First-principles data

NiSi4P4 [P1] by r2SCAN meta-GGA → absorptive part of the interband relative permittivity at 3 eV 17, absorptive part of the interband relative permittivity at 5 eV 17
In2Sn3Bi2 [Pnnm] by r2SCAN+rVV10 → absorptive part of the interband relative permittivity at 0.5 eV 219, absorptive part of the interband relative permittivity at 0.75 eV 138, absorptive part of the interband relative permittivity at 1 eV 98, absorptive part of the interband relative permittivity at 1.25 eV 74, absorptive part of the interband relative permittivity at 1.5 eV 49, absorptive part of the interband relative permittivity at 2 eV 24
tetragonal lanthanum scandium telluride (La4ScTe5) [No. 139] by r2SCAN+rVV10 → absorptive part of the interband relative permittivity at 3 eV 3.9, absorptive part of the interband relative permittivity at 5 eV 8.5
hexagonal La-Ni-Bi compound La3Ni3Bi [No. 176] by r2SCAN meta-GGA → absorptive part of the interband relative permittivity at 3 eV 14, absorptive part of the interband relative permittivity at 5 eV 8.4
rhombohedral La8GeTe4S3 [No. 166] by r2SCAN+rVV10 → absorptive part of the interband relative permittivity at 3 eV 6.3, absorptive part of the interband relative permittivity at 5 eV 8.1
monoclinic yttrium nickel indium silicide (Y4Ni2InSi4) [No. 12] by r2SCAN meta-GGA → absorptive part of the interband relative permittivity at 3 eV 14, absorptive part of the interband relative permittivity at 5 eV 9.0
hexagonal copper tantalum sulfide (CuTaS2) [No. 194] by r2SCAN meta-GGA → absorptive part of the interband relative permittivity at 0.5 eV 0.00, absorptive part of the interband relative permittivity at 0.75 eV 0.16, absorptive part of the interband relative permittivity at 1 eV 5.4, absorptive part of the interband relative permittivity at 1.25 eV 9.5, absorptive part of the interband relative permittivity at 1.5 eV 9.7, absorptive part of the interband relative permittivity at 2 eV 13
orthorhombic Sc-Pd-Cu compound Sc2Pd3Cu3 [No. 47] by r2SCAN meta-GGA → absorptive part of the interband relative permittivity at 3 eV 16, absorptive part of the interband relative permittivity at 5 eV 6.9